FeCo7 (Pmm2) by PBE => volume 10.9 Å³/atom
WTa$_2$CN$_2$ (Pm, No. 6) by MACE-MPA-0 (machine-learned potential) (remark: doubtful: it relaxed to a cell whose proportions differ from the given one's by over 8%) => volume 11.2 Å³/atom